Simulation summary

[a collision-limit estimate on PBE0-D3(BJ)] the gas-phase reaction Y(iPrCp)3 → Y(iPrCp)2 + iPrCp (remark: not checked against measurements): upper bound on log10(k∞/s⁻¹) at 200 °C = -21.0, upper bound on log10(k∞/s⁻¹) at 300 °C = -13.6, upper bound on log10(k∞/s⁻¹) at 400 °C = -8.4
[GGA-PBEsol] gold cluster (n = 5) on a bare theta-phase TaN(0001) substrate with an tantalum-terminated surface, unreacted with the surface (remark: the same calculation in r2SCAN+rVV10 missed its lab check): energy of the heaped or upright form less the flat-lying form = 1.23 eV
[r2SCAN on r2SCAN+rVV10 geometries] bare GaN(10-10) surface, O atom (in C2H3O2; bonded to C, and to Ga of the surface; one of 2 alike) of reacted acetic acid (split into C2H3O2 (on Ga) and H (on N)), surface concentration Γ = 1.01 nm⁻² (remark: other products may be lower): ground-state Bader charge of O = -1.24 e, atoms-in-molecules (AIM) charge on O with the core vacancy present and its charge counted = -0.72 e, change in adsorbate Bader electron population from the ground state to the core-hole state (overestimates electron transfer) = 0.21, range (max − min) of O 1s shifts over like atoms in the initial-state approximation = 0.10 eV
[r2SCAN+rVV10] amorphous Si3N4 film surface with NH2 and NH site densities of 4.3 and 4.3 nm⁻², respectively, reaction N-H* + HfCp(OMe)3 → N-Hf(C5H5)(OMe)2* + MeOH (HfCp(OMe)3 = (cyclopentadienyl)trimethoxohafnium) at a full inhibitor layer of acetylacetone (enol) (bound by Hacac + NH2* → C5H7O2* + NH3; 3.4 per nm²), cell footprint 1.16 nm² (remark: not checked against measurements; from a constrained structure, not a true saddle; its edge-sharing tetrahedra may be unusually reactive; one patch of a glass that a learned potential made; the slab has a lower form): energy of the transition state with respect to the separated reactants = 3.57 eV, activation energy Ea referenced to the adsorbed state = 4.44 eV, transition-state destabilization by the inhibitor (positive if raised), inhibited minus uninhibited surface at their respective best sites = 4.19 eV
[transition-state theory on rev-vdW-DF2//r2SCAN+rVV10] OH-terminated amorphous InGaZnO4 (6.9 OH nm⁻²), MoO2Cl2 adsorbed on a full inhibitor layer of aniline (bound by aniline + OH* → C6H6N* + H2O; 4.3 per nm²), 1.16 nm² supercell, gas pressure 10 Pa (remark: not checked against measurements; one patch of a glass that a learned potential made; the slab has a lower form; with estimated vibrations): log₁₀ of the equilibrium fractional surface coverage of the undissociated molecule at 400 °C, reactions excluded = -9.6
[r2SCAN + T-matrix and Boltzmann transport] gallium phosphide, Sb_{Ga} center, neutral, defect concentration 1 × 10²⁰ cm⁻³ (remark: this method missed its lab check; its structure depends on the supercell's size): κL at 200 K = 30.8 W m⁻¹ K⁻¹, κL at 400 K = 19.1 W m⁻¹ K⁻¹, κL at 600 K = 14.3 W m⁻¹ K⁻¹
[r²SCAN] diffusion of the W self-interstitial in bulk tetragonal WSi2 (remark: this method missed its lab check; a path might leave an antisite behind): diffusion barrier = 1.65 eV
[r2SCAN+rVV10//rev-vdW-DF2] the reaction Al(CH3CH(CH2)CH3)(N(CH3)2)* → Al(N(CH3)2)* + CH3CH(CH2)CH3* on Al-terminated Al3Ti(110) (remark: the same calculation in rev-vdW-DF2 missed its lab check; the top lies below the separated reactants or products): transition-state energy relative to the adsorbed reactant = 0.91 eV
[r2SCAN+rVV10] substitutional Gd_Hf defect at the (100) 180° domain wall of Pca2_1 HfO2, wall without tetragonal-mode reversal or polar-layer shift, moving with O kept inside its cation tetrahedron, one q = -1 defect per 51 Å² of wall, located at (0.5, 0, 0.5) in the non-polar parent cell (remark: not checked against measurements; the fixed cell favours places midway through a step; depends on the cell's width; uncorrected for its images' field, which can attract the wall): domain-wall step barrier through the defect, easier direction = 0.180 eV, domain-wall step barrier through the defect, harder direction = 0.182 eV, ΔE_barrier for the DW to pass the defect, overall, easier direction = 0.370 eV, overall energy barrier for the domain wall to pass the defect, harder direction = 0.373 eV
[r2SCAN + transition-state theory] H interstitial in an amorphous In-Zn mixed oxide (In:Zn = 5:1 by moles of metal), 174-atom model no. 4 (remark: a learned potential made the glass; the activation energy is too high, to judge by measurements): log10 of the defect diffusivity in cm²/s, charge +1, 100 °C = -18.9, log10 of the defect diffusivity in cm²/s, charge +1, 200 °C = -15.3, log10 of the defect diffusivity in cm²/s, charge +1, 300 °C = -12.9, log10 of the defect diffusivity in cm²/s, charge +1, 400 °C = -11.2
[HSE] F occupying the oxygen site in amorphous 1:2:1 In-Ga-Zn oxide, on a threefold-coordinated O site with Ga neighbors at 1.82, 1.85 and 2.09 Å in the pristine host (remark: a learned potential made the glass; not checked against measurements; one site in one model): energy of reaction of ½F2 with the oxygen vacancy of charge 0 to give a filled site of charge +1 (Fermi level at the bottom of the conduction band, negative if energetically favourable) = -3.82 eV, energy of reaction of ½F2 with the oxygen vacancy of charge +2 to give a filled site of charge +1 (Fermi level at the bottom of the conduction band, negative if energetically favourable) = -4.98 eV
[r²SCAN] wurtzite Zn0.67Mg0.33O with 8.33% of the anions replaced by Se, fully relaxed, single Zn32Mg16O44Se4 SQS, single domain (remark: not checked against measurements): piezoelectric stress constant e33 = 1.32 C m⁻², piezoelectric stress constant e31 = -0.55 C m⁻², piezoelectric stress constant e15 = -0.43 C m⁻², effective thin-film piezoelectric coefficient e31,f = -1.21 C m⁻²
[r2SCAN+rVV10] free-standing porous h-BN monolayer (one six-atom ring missing, 6 edge atoms capped with one H each) interacting with a single HCl molecule, TS geometry for crossing the membrane (remark: within the noise): imaginary wavenumber of the unstable mode along the path with the membrane kept stationary = 78 cm^-1
[HSE] V,N-codoped polar orthorhombic HfO2 (Pca2₁) with V on 6.25% of cation sites and N on 3.12% of anion sites, fully relaxed (zero stress), one Hf30V2O62N2 SQS realization, single ferroelectric domain, Voigt axes 1 ∥ long lattice vector and 3 ∥ P counted from fluorite (remark: not checked against measurements): elastic constant C44 = 91 GPa, elastic constant C55 = 74 GPa, elastic constant C66 = 119 GPa
[PBEsol ΔSCF on r2SCAN+rVV10 geometries] bare Ru(0001), C atom (bonded to O and 2 C, and to Ru of the surface; C-O 1.42 Å, C-C 1.44 to 1.50 Å, C-surface Ru 2.11 Å) of intact adsorbed hexafluoroacetylacetone (enol), coverage 0.99 per nm² (remark: its lab check passed, but had no case like this): binding energy of the C 1s photoemission line (zero at the Fermi level, calibrated using one measured line) = 285.96 eV
[harmonic transition-state theory on rev-vdW-DF2] conversion of adsorbed MoCl5 and adsorbed SiH3 into adsorbed MoCl4 and adsorbed SiH3Cl on Si-terminated Mo3Si(110) (remark: this method missed its lab check on barriers; close to its periodic image, so may depend on the cell's size): log10 of the forward reaction rate per site in s⁻¹ at unit coverages and 200 °C = 2.7, log10 of the forward reaction rate per site in s⁻¹ at unit coverages and 300 °C = 4.5, log10 of the forward reaction rate per site in s⁻¹ at unit coverages and 400 °C = 5.7, log10 of the reverse rate constant in s⁻¹ at 300 °C, per site at unit coverages = 0.2
[r2SCAN-D4/SMD//B3LYP-D4] wet-etch reaction in which HF2⁻(aq) splits the Si-Cl bond at a residual Cl site of SiO2 represented by the cluster Si(OSiH3)3-Cl, microsolvated by 3 extra waters, 1 mol/L etchant, direct reaction without forming an adduct, not the most favorable path found (remark: this method missed its lab check): activation free energy at 25 °C (largest rise from the reactants or any earlier minimum) = 44.6 kJ/mol
[PBEsol on r2SCAN+rVV10 geometries] rock-salt MgO with 1 Be for Mg in 16 formula units, (111) film at -2% biaxial strain, space group Cm, pseudocubic axes a ≤ b ≤ c (remark: not checked against measurements): mean Born dynamical charge of magnesium in the a direction = 1.95 e, average Z*bb(Mg) = 1.95 e, site-averaged BEC of Mg along c = 1.95 e, mean Born dynamical charge of beryllium in the a direction = 2.06 e, average Z*bb(Be) = 2.06 e, site-averaged BEC of Be along c = 2.05 e
[r²SCAN] tungstenite (tungsten disulfide) (P63/mmc), V_{S}–N_{S}, 2H polytype, experimental lattice constants, charge state -1: QTAIM charge of a single W atom 3.4 Å away from the defect centre = 1.15 e, QTAIM charge of a single W atom 3.5 Å away from the defect centre = 1.50 e, average net Bader charge of 4 sulfur atoms at a distance of 4.1 Å from the defect centre = -0.71 e, QTAIM charge of a single S atom 4.6 Å away from the defect centre = -0.72 e, QTAIM charge of a single S atom 4.7 Å away from the defect centre = -0.71 e
[ωB97M-V/SMD//B3LYP-D4] Si–O bond cleavage in SiF3-OSi(OSiH3)3 (a cluster model of SiO2) by HF2⁻ in aqueous solution, associative pathway, 3 additional explicit waters, etchant concentration 1 mol/L (remark: this method missed its lab check; the change with temperature is unreliable; rough, as its top isn't a saddle): activation free energy at 80 °C (largest rise from the reactants or any earlier minimum) = 34.8 kJ/mol, log10 k (Eyring, per bond, k in s⁻¹, 80 °C, 1 M etchant) = 7.7
[B3LYP-D4/C-PCM] the aqueous cleavage of the Si-Si bond of Si(SiH3)2(OH)-SiH3 (a cluster model of silicon) by water, no further explicit waters, etchant at 1 mol/L, direct path with no adduct (remark: this method missed its lab check): Gibbs free energy rise ΔG (25 °C, between the two barrier-defining points of ωB97M-V) = 162.6 kJ/mol
[r²SCAN] silver (Fm-3m), Mn_Ag at the ISF on the (111) plane: QTAIM charge of Mn in the site adjacent to the fault plane = 0.81 e, distance between manganese and its closest atom, for Mn on the site nearest the fault plane = 2.888 Å, manganese Bader net charge away from the fault (bulk-like site) = 0.81 e, dNN(Mn) far from the fault = 2.887 Å, relaxation volume far from the fault = -1.1 Å³
[harmonic transition-state theory on r2SCAN+rVV10//rev-vdW-DF2] reaction Mo(NH2)(Cp)* → Mo(Cp)* + NH2* on Mo/N-terminated β-Mo2N(001) (remark: the same calculation in rev-vdW-DF2 missed its lab check on barriers): log₁₀ of the forward rate constant kf (s⁻¹) at 200 °C = 2.5, log₁₀ of the forward rate constant kf (s⁻¹) at 300 °C = 4.4, log₁₀ of the forward rate constant kf (s⁻¹) at 400 °C = 5.7, log10 of the reverse rate constant in s⁻¹ at 300 °C, per site at unit coverages = 7.9
[r2SCAN-D4/SMD//B3LYP-D4 with no outer waters] the aqueous conversion of [Sn(C5H7O2)(H2O)2]⁺ (distorted seesaw, singlet, ligand bound by 2 carbonyl O) to [Sn(C5H7O2)(H2O)]⁺ (trigonal pyramidal, singlet, ligand bound by 2 carbonyl O), balanced by liquid water; ligand, in any protonation state: acetylacetonate (remark: not checked against measurements): standard Gibbs energy change (ΔG°, 25 °C) = 6.3 kJ/mol
[ωB97M-V//ωB97X-D3(BJ)] CoF⁻ formation by electron attachment to gas-phase CoOF with loss of a neutral oxygen atom (remark: not checked against measurements; unsure, as CCSD(T) disagrees): reaction threshold energy from thermochemistry at 0 K = 2.70 eV
[rev-vdW-DF2] Mg_Ga point defect in suspended monolayer GaS: preferred charge state when the Fermi level lies at the middle of the band gap = -1 e
[PBE0-D3(BJ)] gas-phase reaction W((CH3)3CN)2(N(CH3)2)2 → W((CH3)3CN)2(CH3NCH2) + HN(CH3)2: TS imaginary mode frequency (absolute value) = 1518 cm^-1, transition-state C–H bond length for the bond being broken = 1.493 Å, transition-state W–N bond length for the bond being broken = 2.12 Å, N···H distance in the TS geometry (bond making) = 1.32 Å
[harmonic transition-state theory on RPBE//rev-vdW-DF2] the reaction CH2OH* → HCHO* + H* on Si/Ti-terminated C54-TiSi2(131) (axes a < b < c): log₁₀ of the forward rate constant kf (s⁻¹) at 200 °C = 8.1, log₁₀ of the forward rate constant kf (s⁻¹) at 300 °C = 8.9, log₁₀ of the forward rate constant kf (s⁻¹) at 400 °C = 9.4, log10 of the reverse rate constant in s⁻¹ at 300 °C, per site at unit coverages = 3.1
[ωB97M-V//ωB97X-D3(BJ)] gaseous AlCl2(NEt2), name: dichloro(diethylamido)aluminium: E(cation, optimized) − E(cation, neutral geometry) = -0.51 eV
[ωB97X-D3(BJ) (ωB97X-V for some structures)] the gas-phase oxidative addition MoCp(CO)(NO) + NH3 → MoH(NH2)Cp(CO)(NO): entropy of activation at 298 K and 1 bar (singlet pathway, from separated reactants) = -152.5 J/(mol K), change in zero-point energy on going from the free reactants to the singlet transition state = -3.0 kJ/mol
[HSE06-D3(BJ)//r2SCAN+rVV10] Cu2O(100) with 5.6 bridging OH per nm² (a model of copper's native oxide), reaction HfCl4 → HfCl3* + Cl* at a full inhibitor layer of bis(dimethylamino)dimethylsilane (bound by SiMe2(NMe2)2 + H* → SiC4H12N* + C2H7N; 1.4 per nm²), 1.43 nm² cell (remark: not checked against measurements; in the adsorbed product the ligand only bridges to the surface): ΔE_rxn (separated reactants → adsorbed products) = -1.30 eV
[r2SCAN-D4//ωB97X-D3(BJ)] gas-phase dissociative ionization e⁻ + InEt(hmds) → InEt⁺ + hmds + 2 e⁻, hmds: bis(trimethylsilyl)amido (remark: not checked against measurements): reaction threshold energy from thermochemistry at 0 K = 8.90 eV